| crystal | space group | system | expt. | functional | remark | result |
|---|---|---|---|---|---|---|
| AgCu | P4/nmm | - | - | EAM (force field) | - | volume 15 Å³/atom |
| (1 1 0)-oriented rock-salt AlN surface | - | 8.6 Å thick layer | AlN (P63mc): ionisation energy = 9.5 eV (air-exposed epitaxial film, unchanged after sputter and anneal, synchrotron ARUPS) | PBE | - | ionization energy 4.5 eV |
| WRuO4 | - | slab model of the (010) surface, ~14 Å thick ({110} of the parent tetragonal lattice), outermost O replaced by S | - | r2SCAN+SOC | - | computed band gap 0.0 eV |
| chalcopyrite CuAlSe2 | I-42d | - | density = 4.7 g/cm³ (chalcopyrite), a = 5.6, c = 10.91 Å (chalcopyrite) | PBE | - | density 4.639 g/cm³; mean distance to the nearest neighbour 2.433 Å; lattice constant a 5.647 Å; lattice constant c 11.15 Å; mean distance from Al to its 4 nearest neighbours 2.430 Å |
| Co2RhAl3 | P-3m1 | - | - | PBE | - | energy of formation -0.7 eV/atom |
| RhPt | R-3m | - | - | PBEsol | - | lattice constant a 2.727 Å; lattice constant c 13.28 Å |
| Ga5AlN6 | P31m | - | - | PBEsol+D3 | doubtful: it includes the strain energy of another functional's geometry | energy of formation -1.0 eV/atom |
| ordered HfSnTe0.5S1.5Se2 | - | 2D sheet | - | LDA | doubtful: it includes the strain energy of another functional's geometry | energy of formation -0.8 eV/atom |